Compound; Symmetry; Case; Theory; Remark; Net moment [μB per atom]
Ni₂SbZn; Fm3̄m; in the unit cell of MgNi₂Sb; LDA (VWN); -; 0.00
Y6CoO12; R-3; on the lattice of Sc6CoO12; r2SCAN; -; 0.16
Ag₅Co; Cmmm; -; PBEsol; not the ground state; 0.26
TiRhAl2; I4/mmm; at 4.5 GPa; r2SCAN+SOC; -; 0.33
Hg₂Mn₂S₃Te; Pm; -; PBEsol; -; 0.00
Co₂YZn₃; Cmmm; -; PBEsol; -; 0.28
Fe₄HfTi; F4̄3m; -; HSE06; doubtful; 1.31
MnS₂; P3̄m1; -; PBEsol+SOC; -; 0.98
FeNaO₆Pb₂; R3; -; HSE06; -; 0.30
BaNi2Sn2O7; I4/mmm; -; HISS; not the ground state; 0.33
corundum-type O₃V₂; -; uniaxial [0001] strain of +2.4%; r2SCAN+rVV10; -; 0.80
Ag₂InSm; I4/mmm; -; LDA (VWN); -; 0.00